Simulation summary

crystal  space group  theory  energy of formation [eV/atom]  experiment
tetragonal WMoO₆  No. 85  PBE  -2.04  -
orthorhombic Ag₃Cu₃Bi₂  No. 25  AM05  0.19  -
orthorhombic Sn₉Si₃O₁₆  No. 21  PBEsol  -1.78  -
rhombohedral Mn₄Fe₈GeSi₃  No. 160  PBE  -0.28  -
GeS  P63mc  rev-vdW-DF2  -0.19  GeS (orthorhombic, Pnma): formation enthalpy = -69 kJ/mol, or -0.358 eV/atom
In2GaSb3  I-4m2  PBEsol  -0.07  -
Sr3GaN3  P63/m  PBEsol  -0.76  -
Mg2ScBiO6  P4/mmm  MACE-MPA-0 (machine-learned potential)  -1.80  -